First-principles data

cubic rocksalt (B1) GaN with 25% erbium substitution on the cation sublattice, relaxed lattice parameters and positions (zero stress), one Ga36Er12N48 SQS, no configurational averaging
functional: r2SCAN+rVV10
cell volume divided by the number of cation sites: 21.91 Å3

Sc-doped wurtzite AlN with Sc on 50% of cation sites, stress-free, single Al24Sc24N48 special quasirandom structure, collective polarization reversal through the hexagonal-BN-like intermediate
functional: r2SCAN+rVV10
V‡ per cation site: 23.19 Å3
transition-state c/a ratio: 1.281
calculated band-gap energy (at the transition state): 1.63 eV

ZrO2:Sr (Pca2₁, 3.12% cation-site substitution, 1.56% of O sites vacant for charge balance), film orientation (111), -1% biaxial strain, Zr31SrO63 simulation cell, one quasi-random structure
functional: r2SCAN+rVV10
cell volume divided by the number of cation sites: 33.76 Å3
mean polar off-site displacement of the anion sublattice from fluorite: 0.290 Å
mean in-plane stress (tensile positive): -3.7 GPa

Zn-doped wurtzite BeO with Zn on 33.3% of cation sites, relaxed lattice parameters and positions (zero stress), one Be32Zn16O48 SQS, no configurational averaging
functional: r2SCAN+rVV10
cell volume divided by the number of cation sites: 16.54 Å3
c/a axial ratio: 1.621
average internal structural parameter u: 0.3778

Ti-alloyed polar Pca2₁ ZrO2 with Ti on 9.38% of cation sites, stress-free cell, one SQS of composition Zr29Ti3O64, uniform +P to -P reversal, polar ↔ spacer layers
functional: r2SCAN+rVV10
remark: the band's highest image may be no saddle; another path to the same state is lower
V‡ per cation site: 35.97 Å3
calculated band-gap energy (at the transition state): 3.93 eV

cubic rocksalt (B1) Al0.83Sc0.17N with 8.33% indium substitution on the cation sublattice, relaxed lattice parameters and positions (zero stress), one Al36Sc8In4N48 SQS, no configurational averaging
functional: r2SCAN+rVV10
cell volume divided by the number of cation sites: 18.34 Å3

ZB GaN containing 4.17% lutetium (cation basis), relaxed lattice parameters and positions (zero stress), one Ga46Lu2N48 SQS, no configurational averaging
functional: r2SCAN+rVV10
cell volume divided by the number of cation sites: 23.00 Å3

Mg/O co-substituted zinc-blende AlN with cation-site Mg and anion-site O fractions of 8.33% and 8.33% respectively, relaxed lattice parameters and positions (zero stress), one Al44Mg4N44O4 SQS, no configurational averaging
functional: r2SCAN+rVV10
cell volume divided by the number of cation sites: 21.04 Å3

ZrO2 (polar orthorhombic, No. 29) doped with Lu and Ta on 6.25% and 6.25% of the cation sites respectively, cell relaxed to zero stress, single Zr28Lu2Ta2O64 SQS, lowest-energy polarization inversion path found with no imposed uniformity, 32 f.u.
functional: r2SCAN+rVV10
V‡ per cation site: 33.97 Å3
calculated band-gap energy (at the transition state): 4.28 eV

non-polar Pbcn phase of HfO2 with 3.12% of the cations replaced by Mg and 1.56% of the O sites vacant for charge compensation, in-plane lattice fixed to the polar phase's (001) plane at -3% biaxial strain, most stable orientation of this phase, one Hf31MgO63 special quasirandom structure
functional: r2SCAN+rVV10
cell volume divided by the number of cation sites: 35.65 Å3
mean in-plane stress (tensile positive): -6.5 GPa

tetragonal (P42/nmc) ZrO2 with Mn on 6.25% of the cation sites and compensating vacancies on 3.12% of the O sites, stress-free, one quasi-random Zr30Mn2O62 cell
functional: r2SCAN+rVV10
cell volume divided by the number of cation sites: 33.42 Å3
total magnetic moment of the cell (spin only, ferromagnetic initialization): 10 μB

layered hexagonal ZnO doped with 25 cat% Be, held flat, relaxed lattice parameters and positions (zero stress), one Zn36Be12O48 SQS, no configurational averaging
functional: r2SCAN+rVV10
cell volume divided by the number of cation sites: 20.63 Å3
c/a axial ratio: 1.439

polar orthorhombic (Pca21) ZrO2 with Ce on 6.25% of the cation sites, (111) film at -2% biaxial strain, one quasi-random Zr30Ce2O64 cell
functional: r2SCAN+rVV10
cell volume divided by the number of cation sites: 33.64 Å3
mean polar off-site displacement of the anion sublattice from fluorite: 0.288 Å
mean in-plane stress (tensile positive): -7.8 GPa

Ge-doped t-ZrO2 (P42/nmc, 25% Ge on cation sites), relaxed lattice parameters and positions (zero stress), one Zr24Ge8O64 SQS, no configurational averaging
functional: r2SCAN+rVV10
remark: the tetragonal cell is distorted, and is tetragonal only on average
cell volume divided by the number of cation sites: 33.18 Å3

polar o-HfO2 co-doped with cation-site V (3.12%) and anion-site N (1.56%), stress-free cell, one SQS of composition Hf31VO63N, uniform +P to -P reversal, polar ↔ spacer layers
functional: r2SCAN+rVV10
V‡ per cation site: 34.97 Å3
calculated band-gap energy (at the transition state): 2.78 eV

tetragonal (P42/nmc) ZrO2, clamped to the polar phase's (111) plane at +1% biaxial strain, in its own lowest orientation
functional: r2SCAN+rVV10
cell volume divided by the number of cation sites: 33.94 Å3
mean in-plane stress (tensile positive): 2.4 GPa

polar orthorhombic (Pca21) Hf0.5Zr0.5O2 with Mg on 3.12% of the cation sites and compensating vacancies on 1.56% of the O sites, stress-free, one quasi-random Zr16Hf15MgO63 cell
functional: r2SCAN+rVV10
cell volume divided by the number of cation sites: 33.50 Å3
mean polar off-site displacement of the anion sublattice from fluorite: 0.273 Å

Ti-alloyed polar Pca2₁ Hf0.5Zr0.5O2 with Ti on 6.25% of cation sites, (111)-oriented film at 0% epitaxial strain, biaxial, one Hf15Zr15Ti2O64 special quasirandom structure, uniform switching through the Pbcm phase, oxygen ions passing through the cation planes
functional: r2SCAN+rVV10
V‡ per cation site: 32.64 Å3
calculated band-gap energy (at the transition state): 3.53 eV

cubic rocksalt (B1) Al0.83Sc0.17N with 4.17% gadolinium substitution on the cation sublattice, relaxed lattice parameters and positions (zero stress), one Al38Sc8Gd2N48 SQS, no configurational averaging
functional: r2SCAN+rVV10
cell volume divided by the number of cation sites: 18.30 Å3

ZrO2 (polar orthorhombic, No. 29) doped with Y and Ta on 6.25% and 6.25% of the cation sites respectively, (001) film, in-plane biaxial strain 0%, a single quasi-random Zr28Y2Ta2O64 configuration, best (lowest) unconstrained path found for reversing P in 32 f.u.
functional: r2SCAN+rVV10
V‡ per cation site: 34.10 Å3
calculated band-gap energy (at the transition state): 4.36 eV

ZrO2, tetragonal, S.G. P42/nmc, cation sites 3.12% Zn and 3.12% Mo, relaxed lattice parameters and positions (zero stress), one Zr30ZnMoO64 SQS, no configurational averaging
functional: r2SCAN+rVV10
cell volume divided by the number of cation sites: 33.58 Å3

polar orthorhombic (Pca21) ZrO2 with In on 3.12% of the cation sites and Nb on 3.12% of the cation sites, stress-free, one quasi-random Zr30InNbO64 cell
functional: r2SCAN+rVV10
cell volume divided by the number of cation sites: 33.86 Å3
mean polar off-site displacement of the anion sublattice from fluorite: 0.287 Å

B-doped wurtzite GaN with B on 16.7% of cation sites, film orientation (0001), +3% biaxial strain, Ga40B8N48 simulation cell, one quasi-random structure
functional: r2SCAN+rVV10
cell volume divided by the number of cation sites: 21.43 Å3
c/a axial ratio: 1.565
average internal structural parameter u: 0.3799
mean in-plane stress (tensile positive): 10.5 GPa

Y-doped wurtzite Al0.67Sc0.33N with Y on 12.5% of cation sites, cell relaxed to zero stress, single Al26Sc16Y6N48 SQS, lowest-energy polarization inversion path found with no imposed uniformity, 48 f.u.
functional: r2SCAN+rVV10
V‡ per cation site: 24.59 Å3
transition-state c/a ratio: 1.437
calculated band-gap energy (at the transition state): 2.46 eV